Calculated properties

MS-B86bl run on TiTe in P4/nmm, sheet, 3 layers finished: work function = 3.7 eV
GGA-PBEsol run on AlMoRu(110) in I4mm, No. 107, 4.2 Å thick film finished: work function = 4.7 eV